(100)-oriented K2CdSbH surface [P21/m, #11], 14.1 Å film | AM05 | ionization potential: 1.43 eV
Zr2TiS6 [C2/m], sheet, 1 layer | r2SCAN meta-GGA | ionization potential: 6.53 eV
(010)-oriented Pb3CdSnTe5 surface [Cm, #8], 4.5 Å film | HISS | ionization potential: 5.54 eV
AlAsSiS [P3m1], sheet, 3 layers | r²SCAN+D4+SOC (remark: doubtful) | ionization potential: 5.92 eV
(010)-oriented CsI2Br surface [Pnma, #62], 13.1 Å film | r2SCAN meta-GGA | ionization potential: 6.02 eV
(110)-oriented Al2SiSe surface [I-42d, #122], 8.0 Å film | DFT (PBEsol) | ionization potential: 5.15 eV
(100)-oriented Tl2TiO3 surface [Pnma, #62], 6.3 Å film | HSE06 hybrid DFT | ionization potential: 5.66 eV
Ca2Ti3O8 [C2/m], (110) surface, 5.2 Å film | r2SCAN meta-GGA | ionization potential: 6.89 eV
(100)-oriented Na3VBr6 surface [C2, #5], 10.1 Å film | r2SCAN meta-GGA (remark: doubtful: the cells may differ in a second way, such as a distortion that only some of them made, so their differences needn't come from the stated change) | ionization potential: 6.04 eV
InGa2P3 [C2/m], (100) surface, 17.9 Å film | MS-B86bl | ionization potential: 4.63 eV
(100)-oriented TlGaSe2 surface [I4/mcm, #140], 15.9 Å film | WC | ionization potential: 5.60 eV
(100)-oriented CdZn2SeTe2 surface [I-4m2, #119], 8.6 Å film | PBEsol+D3 | ionization potential: 5.31 eV
Ge [P42/mnm], (110) surface, 9.2 Å film, hydrogen-capped | DFT-LDA | ionization potential: 5.26 eV
(001)-oriented scheelite-type ScVO4 surface, 7.9 Å film | HSE06 hybrid DFT | ionization potential: 8.90 eV
InGa3Se3S, neutral Se vacancy (next to 3 Ga) in a sheet, 48-atom cell | r²SCAN+D3(BJ) (remark: doubtful) | ionization potential: 5.74 eV
(010)-oriented Cs2BaCd2O4 surface [C2/m, #12], 5.9 Å film | HSE06 hybrid DFT | ionization potential: 4.30 eV
(010)-oriented Ba3MgGe2 surface [Ibam, #72], 7.7 Å film | r²SCAN+D3(BJ) | ionization potential: 1.76 eV
triclinic NbS3, ultrathin sheet, 2 layers | vdW-DF-cx | ionization potential: 4.79 eV
SbAsTe3 [Pnma, #62], ultrathin sheet, 3 layers | PBEsol+D3 | ionization potential: 4.59 eV
(110)-oriented RbAuC2 surface [P4/mmm, #123], 6.3 Å film | DFT-LDA | ionization potential: 4.97 eV
BaSeS [Cmcm], sheet, 3 layers | HSE06+D3 | ionization potential: 5.11 eV
(111)-oriented Li2PtH6 surface [Fm-3m, #225], 11.4 Å film | DFT (PBEsol) | ionization potential: 6.02 eV
(100)-oriented HgC4N2H4Br2 surface [C2/m, #12], 11.9 Å film | MS2 | ionization potential: 5.91 eV
(001)-oriented LaCrS3 surface [Pnma, #62], 13.0 Å film | HSE06 hybrid DFT | ionization potential: 5.08 eV